Mg substituting for Ni at the (011) twin boundary in MnP-type NiSi, substituting for Ni 3.1 Å from the boundary plane, one solute atom per 0.66 nm²
functional: r2SCAN meta-GGA
remark: not checked against measurements
solute segregation energy, referenced to a substitutional site in bulk NiSi (negative values favour segregation): 0.00 eV